We ran r²SCAN on CsNb4Cl11 [Pmma] and found that its hole effective mass along [100] is 1.2 m0, its c-axis hole mass mh,c is 14 m0 and its effective mass of holes in the b direction is 21 m0.
When Cs3SnPS7 [No. 2] is calculated with r2SCAN+rVV10, the hole effective mass at 6° from [01−1] is 3.9 m0, the hole effective mass at 15° from [111] is 15 m0 and the hole effective mass at 12° from the normal to the bc plane is 36 m0.
We ran r2SCAN+rVV10 on C16H13CuIN2P [No. 2] and found that its hole eff. mass (18° from ab-plane normal) is 28 m0.
We ran r²SCAN on RbNiPaS3 [No. 63] and found that its hole effective mass along [100] is 1.1 m0 and its c-axis hole mass mh,c is 15 m0.
We ran r2SCAN+rVV10 on Cs2VAs2 [Ibam] and found that its c-axis hole mass mh,c is 0.088 m0.
When InCrSe3 [Pnma] is calculated with r2SCAN+rVV10, the c-axis hole mass mh,c is 1.4 m0, the hole effective mass along [100] is 1.5 m0 and the effective mass of holes in the b direction is 2.2 m0.
We ran r²SCAN on SrCuAs2O7 [P21/c] and found that its hole eff. mass (3° from a) is 3.5 m0 and its hole eff. mass (3° from ab-plane normal) is 29 m0.
When Na2CaTiO4 [No. 121] is calculated with r²SCAN, the mh* (ab plane) is 8.4 m0.
We ran r2SCAN+rVV10 on C13H11ClF2N2O3 [No. 2] and found that its hole effective mass along [110] is 3.3 m0.
When CdGaSbS [R3m] is calculated with r2SCAN+rVV10, the mh* (ab plane) is 0.24 m0 and the c-axis hole mass mh,c is 2.1 m0.
When SrNdAuTe3 [No. 63] is calculated with r2SCAN+rVV10, the hole effective mass along [100] is 0.27 m0, the c-axis hole mass mh,c is 0.56 m0 and the effective mass of holes in the b direction is 1.0 m0.
We ran r2SCAN+rVV10 on RbLa2CuS4 [Cmcm] and found that its hole effective mass along [100] is 1.3 m0, its c-axis hole mass mh,c is 5.5 m0 and its effective mass of holes in the b direction is 24 m0.
When K3RhO3 [No. 2] is calculated with r²SCAN, the hole effective mass at 15° from [10−1] is 38 m0.
When BiFeIO6 [No. 163] is calculated with r²SCAN, the mh* (ab plane) is 4.8 m0 and the c-axis hole mass mh,c is 14 m0.
When Tl2PbCeSe4 [P2/m] is calculated with r2SCAN+rVV10, the effective mass of holes in the b direction is 0.24 m0, the hole effective mass along [101] is 0.43 m0 and the hole effective mass at 4° from [10−1] is 32 m0.
We ran r2SCAN+rVV10 on CdIn2GeAs4 [I-42m] and found that its mh* (ab plane) is 0.39 m0 and its c-axis hole mass mh,c is 0.24 m0.
When Hg2O2HBr [Cmmm] is calculated with r²SCAN, the c-axis hole mass mh,c is 1.2 m0, the effective mass of holes in the b direction is 1.6 m0 and the hole effective mass along [100] is 2.7 m0.
When C10H10Cl2N6O [P-1] is calculated with r2SCAN+rVV10, the hole effective mass at 26° from [110] is 18 m0 and the hole effective mass at 10° from [01−1] is 23 m0.
When CsSmTiS4 [No. 11] is calculated with r2SCAN+rVV10, the effective mass of holes in the b direction is 0.55 m0, the hole effective mass at 8° from the normal to the bc plane is 4.6 m0 and the valence-band hole effective mass at an angle of 8° to c is 14 m0.
When Ba2Zr6BBr17 [No. 87] is calculated with r2SCAN+rVV10, the mh* (ab plane) is 35 m0 and the c-axis hole mass mh,c is 0.87 m0.
We ran r2SCAN+rVV10 on C8H8N2O4S2 [P-1] and found that its hole effective mass along [100] is 3.9 m0.
When NaSn3SbTe5 [R3m] is calculated with r2SCAN+rVV10, the mh* (ab plane) is 0.32 m0 and the c-axis hole mass mh,c is 0.64 m0.
We ran r²SCAN on NaLa2BiO6 [No. 14] and found that its effective mass of holes in the b direction is 2.5 m0, its hole effective mass at 16° from the normal to the bc plane is 3.3 m0 and its valence-band hole effective mass at an angle of 16° to c is 22 m0.
When PuSe2IBr [No. 2] is calculated with r2SCAN+rVV10, the effective mass of holes at 4° to the b-axis is 9.2 m0 and the hole effective mass at 14° from the normal to the bc plane is 32 m0.